Computed values

* gas-phase ion-pair dissociation e⁻ + FeH2(CO)2 → FeH(CO)2⁺ + H⁻ + e⁻: r²SCAN-D4//ωB97X-D3(BJ) (remark: not checked against measurements; a ground state's spin is unsure; a structure keeps a stray imaginary mode) thermochemical threshold at 0 K 9.55 eV
* the reaction CCHCH2CCCH2CH2CO* + O* → CCHCHCCCH2CH2CO* + OH* on Ru(0001): rev-vdW-DF2 (remark: this method missed its lab check) ΔE‡ from the separately adsorbed reactants 1.46 eV
* a-HfO2 with an OH site density of 6.7 sites/nm², reaction [C4H9S]* + HfCp2Cl2 → Cl* + [C4H9S]Hf(C5H5)2Cl (HfCp2Cl2 = dichlorobis(cyclopentadienyl)hafnium) at a full inhibitor layer of butanethiol (bound by BuSH + OH* → C4H9S* + H2O; 3.3 per nm²), 1.19 nm² supercell, gas pressure 10 Pa: transition-state theory on ωB97M-V//r²SCAN+rVV10 (remark: not checked against measurements; an unconfirmed saddle; one patch of a glass that a learned potential made; the separated products may be too high; with estimated vibrations) common logarithm of the net per-site reaction rate in s⁻¹ at 150 °C, competition from other reactions ignored -3.2, common logarithm of the net per-site reaction rate in s⁻¹ at 250 °C, competition from other reactions ignored -1.6, common logarithm of the net per-site reaction rate in s⁻¹ at 350 °C, competition from other reactions ignored -1.0
* the third transition state in the aqueous cleavage of the Ge-O bond of Ge(OH)3-OGeH3 (a cluster model of GeO2) by water, 3 further explicit waters, in pure water, associative path; at this point: H transfer: B3LYP-D4/C-PCM germanium–oxygen separation along the bond to the leaving group 1.875 Å, magnitude of the imaginary vibrational frequency 584 1/cm
* antipolar orthorhombic (Pbca) ZrO2 with Ta on 12.5% of the cation sites and compensating vacancies on 3.12% of the cation sites, stress-free, one quasi-random Zr27Ta4O64 cell: HSE06 on r²SCAN+rVV10 geometries (remark: not checked against measurements) calculated band gap (counting any defect levels) 5.00 eV
* a-SiO2 with an OH site density of 4.1 sites/nm², reaction O-H* + RuO4 → O-RuO3(OH)* at a full inhibitor layer of octylphosphonic acid (bound by OctPO3H2 + OH* → PC8H18O3* + H2O; 4.1 per nm²), less one molecule per cell,, 1.45 nm² periodic slab model: r²SCAN+rVV10 (remark: an unconfirmed saddle; one patch of a glass that a learned potential made; the reference layer relaxed to a lower form; the slab has a lower form) Bader charge on the reacting H atom in the transition state 0.65 e, Bader charge on the reacting Ru atom in the transition state 2.44 e
* sigma-9 (114)[1-10] symmetric tilt grain boundary in bcc Mo containing O, 0.84 nm² per solute atom: PBEsol (remark: the same calculation in r2SCAN missed its lab check) min E_seg vs. interstitial solute in bulk Mo (E_seg < 0: segregation favored) -2.35 eV
* gas-phase release of a singly charged oxygen cation from IrO2H⁺ to form Ir(O)H: ωB97M-V//ωB97X-D3(BJ) (remark: not checked against measurements) ΔE_diss(0 K) 8.50 eV
* aqueous-phase Ge–H bond breaking induced by HF2⁻ in the GeH(SiH3)(OH)–H cluster representing SiGe, explicit solvation by 3 further H2O, 1 mol dm⁻³ etchant, by an associative mechanism: PBE0-D3(BJ)/SMD//B3LYP-D4 (remark: this method missed its lab check) Gibbs free energy of the reactant complex relative to the separated reactants at 25 °C 20.0 kJ mol⁻¹, ΔG(separated reactants → TS1) for Ge-F formation with 2 H transfers at 25 °C 48.6 kJ mol⁻¹, ΔG_IM relative to the sum of the isolated reactants (adduct intermediate, T = 25 °C) 36.7 kJ mol⁻¹, Gibbs free energy of TS2 (Ge–H bond cleavage with H transfer) relative to the separated reactants at 25 °C 113.9 kJ mol⁻¹, relative Gibbs energy of the post-reaction complex (25 °C, separated reactants as zero) 7.3 kJ mol⁻¹
* AsB [F-43m], CTB on (111), rotation twin, +3% strain along the plane normal (tension positive), mechanical work at that constant stress taken into account: LDA on r²SCAN geometries electron potential energy discontinuity at the fault, positive if higher on the cation-face side -0.015 eV
* β-Si3N4(0001) with 6.0 × 10¹⁴ NH2/cm² and 6.0 × 10¹⁴ NH/cm², etch step (*N)2SiF2 + H2S(g) → (*N)SiF2(SH) + *NH (H2S breaking the Si-N back bond; once the site has reacted with 1 HF; the site also has a dative bond to *NH2), lateral cell size: 1.50 nm²: r²SCAN+rVV10 (remark: not checked against measurements) adsorption energy of the pre-reaction complex (negative if exothermic) -0.42 eV, reaction energy from separated reactants to product 0.05 eV
* alpha-Al2O3, substitutional Sb impurity at the Al site, net magnetization 1 μB (q = -3), 0 μB (q = -4), metastable geometry for q = -3: DD-r²SCAN (remark: one charge is never the lowest (negative U); an unsure charge correction) offset ΔQ of the potential energy curve minima for charge states -3 and -4 3.45 amu^½ Å, max. atomic displacement, -3/-4 0.28 Å
* reaction of adsorbed cyclo[C(CHCH)CHCHCHCH] with adsorbed O to adsorbed cyclo[C(CHC)CHCHCHCH] and OH on Ir(111): harmonic transition-state theory on optB88-vdW//rev-vdW-DF2 (remark: the same calculation in rev-vdW-DF2 missed its lab check on barriers) common logarithm of the rate constant of the forward reaction in s⁻¹ per site, at 200 °C and unit coverages -0.5, common logarithm of the rate constant of the forward reaction in s⁻¹ per site, at 300 °C and unit coverages 1.9, common logarithm of the rate constant of the forward reaction in s⁻¹ per site, at 400 °C and unit coverages 3.6, log10 of the site-normalized backward rate constant in s⁻¹ at unit coverages, 300 °C 4.7
* diamond cubic Si [Fd-3m], Ge on Si's site next to interstitial C, charge +1, Cs symmetry, atom: the defect's C, with 3 Si as neighbours: r2SCAN highest single-atom vibrational wavenumber with all other atoms frozen 788 1/cm, Einstein wavenumber along the intermediate principal axis (all other atoms fixed) 759 1/cm, Einstein wavenumber along the softest principal axis (all other atoms fixed) 294 1/cm
* GaAs [F-43m], Mn on Ga's site at the As core of the 90° Shockley partial, Burgers vector 1/6⟨112⟩, line along ⟨110⟩, glide plane (111), core structure: glide set, with the double-period reconstruction, one defect per 16.0 Å of line: r2SCAN d_NN(Mn), bulk, q = -1 2.49 Å, Löwdin charge of Mn in the bulk, charge state -1 1.06 e, Hirshfeld magnetic moment of Mn in the bulk in charge state -1 4.35 μB
* a-SiO_x with x = 1.5 (simulation cell: Si44O66), reaction Si-Si + HF → Si-F + H-Si of one molecule with one Si-Si bond, at one 2.34 Å bond picked as typical, with the attacked Si bonded to 2 O and 2 Si, and the leaving Si to 4 Si at angles of 96°, 97° and 104° to the bond: PBE0-D3(BJ) on r²SCAN+rVV10 geometries (remark: the same calculation in r2SCAN+rVV10 missed its lab check on reaction energies; the glass is a bond-switching model) ΔE_rxn (vs. free molecule + empty glass, negative = favourable) -0.62 eV